First-principles data

Calculations on ScPt7Si2 (I4/mmm) with r2SCAN yield a minimum Pt–Si interatomic distance of 2.43 Å and a minimum Sc–Pt interatomic distance of 2.81 Å. Calculations on Cs3LaSb2O6 (P-3m1, no. 164) with r2SCAN yield a minimum Sb–O interatomic distance of 1.94 Å, a minimum La–O interatomic distance of 2.43 Å and a minimum Cs–O interatomic distance of 3.21 Å. With r2SCAN+U, we obtain for CaLa3Ti4O12 (Pm, no. 6) a minimum Ti–O interatomic distance of 1.96 Å, a minimum Ca–O interatomic distance of 2.39 Å and a minimum La–O interatomic distance of 2.42 Å. Calculations on Zr4C2BiS (P-6m2, no. 187) with r2SCAN yield a minimum Zr–C interatomic distance of 2.33 Å, a minimum Zr–S interatomic distance of 2.69 Å and a minimum Zr–Bi interatomic distance of 3.13 Å. With r2SCAN, we obtain for Y2Rh12P7 (P-3) a minimum Rh–P interatomic distance of 2.31 Å and a minimum Y–P interatomic distance of 2.99 Å. With r2SCAN+U, we obtain for NiAmAtO6 (P312, no. 149) a minimum Ni–O interatomic distance of 2.06 Å, a minimum At–O interatomic distance of 2.14 Å and a minimum Am–O interatomic distance of 2.19 Å. With r2SCAN, we obtain for Ca2LaZn6 (P6/mmm, no. 191) a NN Zn–Zn separation of 2.51 Å, a minimum Ca–Zn interatomic distance of 3.21 Å and a minimum La–Zn interatomic distance of 3.24 Å. With r2SCAN+rVV10, we obtain for LiPu2Cl8 (C2/m, no. 12) a minimum Li–Cl interatomic distance of 2.55 Å and a minimum Pu–Cl interatomic distance of 2.66 Å. Calculations on Ba12Cu5In (Immm, no. 71) with r2SCAN yield a NN Cu–Cu separation of 2.43 Å, a minimum Ba–Cu interatomic distance of 3.29 Å and a minimum Ba–In interatomic distance of 3.75 Å. With r2SCAN, we obtain for ZrTi (Amm2) a NN Ti–Ti separation of 2.91 Å and a minimum Zr–Ti interatomic distance of 2.93 Å. With r2SCAN, we obtain for VRu4Ge3 (I4/mmm, no. 139) a minimum Ru–Ge interatomic distance of 2.57 Å and a minimum V–Ru interatomic distance of 2.61 Å. With r2SCAN, we obtain for Ca3Pd7Zn2 (R-3m, no. 166) a minimum Pd–Zn interatomic distance of 2.55 Å, a NN Pd–Pd separation of 2.71 Å, a minimum Ca–Pd interatomic distance of 3.14 Å and a minimum Ca–Zn interatomic distance of 3.17 Å.